Calculated properties

Compound & System & Theory & Remark & ²⁹Si a$_{iso}$ [MHz] & Axial spin-dipolar term b of the ²⁹Si A-tensor (A∥ = a$_{iso}$ + 2b) [MHz] \\
\hline
elemental silicon (Si) & Os at an interstitial site, charge +1, spin 1/2, about D2d symmetry, nucleus: Si with 4 Si at 2.36 to 2.38 Å and 1 Os at 2.75 Å, 2.75 Å from the atom with the most spin, mean of 2 alike & DD-PBE0 on HSE06 geometries & sensitive to the k-mesh; rough, as it's sensitive to the k-mesh; the isotropic part lacks core polarization & 6.14 & -1.58 \\